Crystal	Symmetry	Case	Method	Remark	Result
BaCa2Ge3O9	P-1	(010) surface, ending in O over O, Ba, Ge and O	DFT (r2SCAN)	-	surface energy per unit area 0.73 J/m²
TaI2Cl2	Immm, no. 71	H at an interstitial site	r²SCAN+rVV10 with HSE06 band edges	-	E_ZPL (hole capture, initial charge 0) 1.14 eV; reorganisation energy λ for hole capture by a centre of charge 0 0.28 eV; luminescence band maximum for radiative capture of a hole by the defect with charge 0 0.87 eV; emission FWHM at 300 K for hole capture in charge state 0 0.29 eV
ζ-Fe2N-type W2C	-	Ga in dilute solid solution	DFT (r2SCAN)	it replaces W; with a chemical potential of 0.0 eV for the replaced atom	dissolution energy from the elemental solute 1.88 eV
Si2N2O	Cmc21	C on N's site next to P on Si's site	DFT (r2SCAN)	-	metastable (0/1-) CTL above the VBM 5.55 eV; metastable (1-/2-) CTL above the VBM 4.34 eV
Zr2HfCa3N6	C2/m, no. 12	substitutional C impurity at the N site, Wyckoff 4i, x = 0.17, y = 0, z = 0.06, growth conditions giving the defect its lowest formation energy	r²SCAN with HSE06 band edges	further charges may be stable	formation energy at the VBM for charge state +3 1.47 eV; formation energy at the VBM for charge state +2 2.32 eV; formation energy at the VBM for charge state 0 1.91 eV; formation energy at the VBM for charge state -1 2.51 eV
Sr2BN2F	Pnma	-	r²SCAN with HSE06 band edges	only lower bounds	p-type doping limit above the VBM 1.07 eV; n-type doping limit below the CBM -0.37 eV
(121) AlYS3 surface	Pnma, no. 62	3 S termination above S	DFT (r2SCAN)	-	energy of occupied surface states above the valence band maximum 0.42 eV; mean tensile surface stress (τ11 + τ22)/2 1.0 N/m
(100) V2NbS surface	Cmcm, no. 63	V2NbS termination above V2NbS	DFT (r2SCAN)	-	mean tensile surface stress (τ11 + τ22)/2 1.4 N/m
AlN	-	Fe at an interstitial site, Δμ at the growth limit of lowest defect ΔHf	r²SCAN with HSE06 band edges	-	formation energy at the VBM for charge state +3 0.29 eV; formation energy at the VBM for charge state +2 0.75 eV; formation energy at the VBM for charge state +1 3.18 eV; formation energy at the VBM for charge state 0 6.99 eV; formation energy at the VBM for charge state -1 12.50 eV; formation energy at the VBM for charge state -2 18.52 eV
SrCaCuO3	Immm	random alloy	DFT (r2SCAN)	-	heat of formation -2.35 eV per atom
(111) rock-salt LaTe surface	-	a half layer of Te termination above La	r²SCAN+rVV10	-	work function φ 4.11 eV
Ba3Sb4	Fdd2	(100) surface, ending in 2 Sb over 3 Ba	r²SCAN+rVV10	-	energy of occupied surface states above the valence band maximum 0.34 eV; mean tensile surface stress (τ11 + τ22)/2 -0.6 N/m